When Ge2 Te3 in C2/m, no. 12 is calculated with r2SCAN+D4, the bulk modulus is 10 GPa.

We ran r2SCAN on Co3InN in Pm-3m and found that its bulk modulus is 214 GPa.